Calculated properties

According to GGA-PBEsol, MgCdSn2O6 in Pmn21 (+0.75% biaxial strain in the (001) plane) (remark: doubtful) has a mh* (harmonic average over directions) of 1.751 m0. According to GGA-PBEsol, SrAl2PbO6 in I-42m (on the lattice of SrAl2TiO6) (remark: doubtful: the gap is so narrow that the bands may be inverted) has a mh* (harmonic average over directions) of 1.333 m0. According to rev-vdW-DF2, ordered WS0.75Se1.25 in P3m1, #156 (-1% equibiaxial strain in (0001)) has a mh* (harmonic average over directions) of 0.958 m0, an elastic strain energy of 3.240 meV per atom and an average of the two in-plane principal stresses (tension taken as positive) of -2.589 GPa. At the LDA+U level, CdSO4 in Cmcm shows a mh* (harmonic average over directions) of 1.488 m0. At the GGA-PBE level, a 2D sheet of BiSbTe3 shows a mh* (harmonic average over directions) of 0.538 m0. According to r²SCAN, BaSrHfSnO6 in Pmmm (-1.6% uniaxial strain along [010]) (remark: doubtful) has a mh* (harmonic average over directions) of 1.199 m0. According to DFT-LDA, ordered In0.5Ga0.25Al0.25N in Pm, #6 (under uniaxial strain of -1% in the [010] direction) has a mh* (harmonic average over directions) of 0.351 m0, an elastic strain energy of 0.808 meV per atom and a uniaxial stress (tension positive) of -2.002 GPa. At the GGA-PBEsol level, YTaO4 (yttrium tantalate) in P-4m2, #115 shows a mh* (harmonic average over directions) of 1.398 m0. At the GGA-PBE level, ZrSi5C6 in P3m1, #156 shows a mh* (harmonic average over directions) of 0.856 m0. At the GGA-PBE level, K3RbSeO4 in R3m (remark: doubtful) shows a mh* (harmonic average over directions) of 5.989 m0. At the GGA-PBEsol level, Al6P5As in P3m1, #156 shows a mh* (harmonic average over directions) of 0.382 m0, a GH of 44.69 GPa, a Hill Young's modulus EH of 113.9 GPa, a stiffness matrix element C11 of 152.8 GPa and a stiffness matrix element C12 of 55.01 GPa. According to r²SCAN+D3(BJ), ordered W0.25Mo0.75S2 in Pmm2, #25 has a mh* (harmonic average over directions) of 0.709 m0. At the GGA-PBE level, a 2D sheet of GeBiSbTe4 (+2% in-plane uniaxial strain perpendicular to the shortest lattice vector) shows a mh* (harmonic average over directions) of 0.613 m0, an elastic strain energy of 2.144 meV per atom and an in-plane uniaxial stress (+ tensile, − compressive) of 1.571 N/m. At the GGA-PBE level, Ag2PbSiS4 in C2/m, #12 (remark: doubtful: the gap is so narrow that the bands may be inverted) shows a mh* (harmonic average over directions) of 0.315 m0. At the GLLB-SC level, PbZrO2Se in P4mm (+2% biaxial strain in the (100) plane, other dimensions held) shows a mh* (harmonic average over directions) of 0.795 m0. At the rev-vdW-DF2 level, ordered GeS0.25Se0.5Te0.25 in Pm, #6 shows a mh* (harmonic average over directions) of 0.569 m0. At the revPBE level, ordered Ge2Sn0.5Si0.5N4 in R3m, #160 (-0.5% equibiaxial strain in (0001)) shows a mh* (harmonic average over directions) of 0.729 m0, an elastic strain energy of 0.873 meV per atom and an average of the two in-plane principal stresses (tension taken as positive) of -2.643 GPa. According to r²SCAN, SnTi3O8 in P-4, #81 (remark: doubtful) has a mh* (harmonic average over directions) of 2.946 m0. According to GLLB-SC, high quartz (silica) (remark: doubtful) has a mh* (harmonic average over directions) of 5.370 m0. At the vdW-DF-cx level, ordered AgCl0.8Br0.2 in C2/m, #12 (remark: doubtful) shows a mh* (harmonic average over directions) of 0.628 m0. According to GGA-PBE, ScIn3O6 in R-3, #148 (remark: doubtful) has a mh* (harmonic average over directions) of 2.342 m0. At the GGA-PBE level, Zn2SeTe in Pm (-2.25% biaxial strain in the (001) plane, other dimensions held) shows a mh* (harmonic average over directions) of 0.233 m0. According to GGA-PBEsol, ordered CsAl0.5Ga0.5S2 in C2, #5 (-2.4% equibiaxial strain in (001)) has a mh* (harmonic average over directions) of 1.832 m0, an elastic strain energy of 4.301 meV per atom and an average of the two in-plane principal stresses (tension taken as positive) of -0.838 GPa. At the r²SCAN level, ordered In0.75Al0.25P0.75As0.25 in P3m1, #156 shows a mh* (harmonic average over directions) of 0.220 m0.